{"compound": "YNbO4", "space_group": "P21", "system": "neutral O vacancy (site 1 of 4), 24-atom cell, from the pure elements", "method": "SevenNet-l3i5 (machine-learned potential)", "formation enthalpy [eV]": 4.66}
{"compound": "TaNb2Sb", "space_group": "Ama2, #40", "method": "GGA-PBE", "near-Fermi-level density of states (DOS, window half-width ≈ 0.4 eV) [states/eV per atom]": 0.556, "enthalpy of mixing ΔH_mix from the Pm-3n end members Nb3Sb and Ta3Sb [meV atom⁻¹]": -0.002}
{"compound": "Ge3Si3C2", "space_group": "P3m1", "system": "Ga substituting for Si (site 2 of 3), 1 in 12", "method": "LDA", "near-Fermi-level density of states (DOS, window half-width ≈ 0.4 eV) [states/eV per atom]": 0.203}
{"compound": "rocksalt LaSb", "space_group": "Fm-3m, #225", "system": "(001) facet, t_film = 16.1 Å", "method": "MACE-MPA-0 (machine-learned potential)", "surface energy γ [J/m2]": 0.47}
{"compound": "BP", "space_group": "Imm2, #44", "system": "Vac_P⁰, 32-atom supercell at -1.2% (110) epitaxial strain", "method": "GGA-PBEsol", "mean outward NN displacement Δr around the defect [Å]": 0.087, "largest atomic shift in the host crystal [Å]": 0.117}
{"compound": "diamond cubic Si", "space_group": "Fd-3m", "system": "(001) surface, 16.3 Å film, hydrogen-capped", "method": "HSE06@PBE", "calculated direct gap E_g,dir [eV]": 1.522, "measured": "bulk Si (Fd-3m): smallest direct gap 3.4 eV (300 K)"}
{"compound": "LiPF6", "space_group": "R-3", "system": "Sn substituting for P, under +3% of biaxial strain in the (0001) plane (on the ordered crystal's own axes), 1 in 4", "method": "r2SCAN+rVV10", "net magnetic moment of the simulation cell (spin only) [Bohr magnetons]": 0.989, "maximum spin magnetic moment on a single atom [Bohr magnetons]": 0.088}
{"compound": "Nb2CN", "space_group": "R-3m, #166", "system": "(10-10) facet, t_film = 3.6 Å", "method": "LDA", "surface energy γ [J/m2]": 2.84}